First-principles data

According to rev-vdW-DF2, solid Ni(C12H15N2Si)2 (C12H15N2Si has SMILES C[Si](C)(C)[N-]c1cccc2cccnc12) (molecular solid crystallizing in C2/c, primitive cell containing 4 formula units) has an average Ni–N bond length of 1.951 Å, a closest intermolecular C···H contact of 2.72 Å, an intermolecular d_min(H···H) of 2.17 Å, an intermolecular d_min(C···C) of 3.38 Å and a closest intermolecular Ni···C contact of 4.32 Å.